With hybrid DFT (HSE06), we obtain for the neutral aluminum vacancy (next to 4 Rh and 4 Ru) in tetragonal Ru₂RhAl₃ [P4/mmm] (pure-element reservoirs, 24-atom supercell) (remark: doubtful: it includes the strain energy of another functional's geometry) a formation energy of 5.28 eV.
Calculations on a neutral calcium-on-barium antisite defect in monoclinic ordered Ba₀.₂₅Sr₀.₅Ca₀.₂₅Se [P2/m] (pure-element reservoirs, 32-atom supercell) with r2SCAN+rVV10 (remark: doubtful: it includes the strain energy of another functional's geometry) yield a formation energy of 0.16 eV.
With DFT-LDA, we obtain for a neutral Sc vacancy (site 4 of 4) in Sc4InAl2N7 [Cm] (42-atom cell, from the pure elements) (remark: doubtful: it includes the strain energy of another functional's geometry) a formation energy of 9.20 eV.
With DFT (PBEsol), we obtain for a neutral As-on-Zn antisite in CaZnAsH [R-3m] (56-atom cell, from the pure elements) a formation energy of 2.01 eV.
With DFT (PBEsol), we obtain for a neutral tin-on-cobalt antisite defect in monoclinic La₃Co₂Sn₇ [P2/m] (pure-element reservoirs, 24-atom supercell) a formation energy of 1.84 eV.
With DFT (PBEsol), we obtain for the neutral aluminum vacancy (next to 4 Sb) in tetragonal ordered Ga₀.₅Al₀.₅As₀.₅Sb₀.₅ [P4̄m2] (pure-element reservoirs, 32-atom supercell) (remark: doubtful) a formation energy of 1.93 eV.
With AM05, we obtain for a neutral Ca-on-Mg antisite in Ca4Mg3 [R-3] (28-atom cell, Ca-rich) (remark: doubtful: it includes the strain energy of another functional's geometry) a formation energy of 0.17 eV.
With DFT (PBEsol), we obtain for the neutral yttrium vacancy (next to 3 Se and 3 Te) in rhombohedral Y₈PTe₄Se₃ [R3̄m] (pure-element reservoirs, 32-atom supercell) a formation energy of 1.26 eV.
Calculations on the neutral sulfur vacancy in monoclinic ordered ZnS₀.₂₅Se₀.₇₅ [Cm] (pure-element reservoirs, 32-atom supercell) with DFT (r2SCAN) yield a formation energy of 4.07 eV.
Calculations on a neutral tin self-interstitial in triclinic AuCuSn₂ [P1] (pure-element reservoirs, 24-atom supercell) with DFT (r2SCAN) yield a formation energy of 1.48 eV.
With hybrid DFT (HSE06), we obtain for the neutral boron vacancy (site 1 of 3) in orthorhombic Ti₃WMo₂B₄ [Amm2] (pure-element reservoirs, 30-atom supercell) (remark: doubtful: it includes the strain energy of another functional's geometry) a formation energy of 3.21 eV.
With DFT (PBEsol), we obtain for the neutral cobalt vacancy in tetragonal ScCo₂In [P4/mmm] (pure-element reservoirs, 32-atom supercell) a formation energy of 0.64 eV.
With DFT (PBEsol), we obtain for a neutral helium interstitial in orthorhombic UIrSi [Pnma] (pure-element reservoirs, 24-atom supercell) a formation energy of 2.40 eV.
Calculations on a neutral Si vacancy (site 1 of 5) in GeSi11 [P31m] (36-atom cell, Ge-rich) with DFT (PBEsol) yield a formation energy of 3.34 eV.
Calculations on the neutral sulfur vacancy (site 1 of 8) in trigonal NbW₂SnS₈ [P3m1] (pure-element reservoirs, 36-atom supercell) with MACE-MPA-0 (machine-learned potential) (remark: doubtful: it includes the strain energy of another functional's geometry) yield a formation energy of 3.06 eV.
Calculations on a neutral S-on-W antisite (site 2 of 3) in NbW3S7Se [P3m1] (36-atom cell, from the pure elements) with r2SCAN+D3(BJ) yield a formation energy of 5.75 eV.
With hybrid DFT (HSE06), we obtain for a neutral tantalum-on-vanadium antisite defect (site 2 of 2) in trigonal VHfTaC₃ [P3m1] (pure-element reservoirs, 48-atom supercell) (remark: doubtful: it includes the strain energy of another functional's geometry) a formation energy of -0.96 eV.
Calculations on the neutral silicon vacancy (site 2 of 3) in orthorhombic Ti₂VSi₃ [Amm2] (pure-element reservoirs, 36-atom supercell) with hybrid DFT (HSE06) (remark: doubtful: it includes the strain energy of another functional's geometry) yield a formation energy of 2.22 eV.
With hybrid DFT (HSE06), we obtain for a neutral As-on-In antisite (site 2 of 2) in In2Al5As7 [Cm] (42-atom cell, from the pure elements) (remark: doubtful: it includes the strain energy of another functional's geometry) a formation energy of 2.07 eV.
Calculations on the neutral iron vacancy in cubic Ba₂FeTaO₆ [Fm3̄m] (pure-element reservoirs, 40-atom supercell) with DFT (r2SCAN) (remark: not the ground state) yield a formation energy of 8.33 eV.
With DFT (r2SCAN), we obtain for a neutral Mn-on-Ga antisite in MoMnGaN [P-3m1] (32-atom cell, from the pure elements) (remark: doubtful: it includes the strain energy of another functional's geometry) a formation energy of 0.01 eV.
With DFT (PBEsol), we obtain for a neutral lithium interstitial in trigonal Ba₂MgF₆ [P3̄m1] (pure-element reservoirs, 27-atom supercell) a formation energy of 1.80 eV.
With MACE-MPA-0 (machine-learned potential), we obtain for a neutral hydrogen interstitial in monoclinic HfTaTi₂Se₈ [Cm] (pure-element reservoirs, 36-atom supercell) (remark: doubtful: it includes the strain energy of another functional's geometry) a formation energy of 0.67 eV.
With DFT (PBEsol), we obtain for a neutral Co-on-Al antisite (next to 6 Al, 4 Co, 2 Ni and 2 Rh) in RhCo2Ni3Al6 [Amm2] (24-atom cell, from the pure elements) a formation energy of 1.93 eV.